Calculated properties

When intermetallic Zr<sub>2</sub>PdPtIn<sub>4</sub> (P4/mmm) is calculated with PET-OMat-S (machine-learned potential), the energy of mixing from ZrPdIn2 and ZrPtIn2 in the P4/mmm structure is -7.687 meV/atom.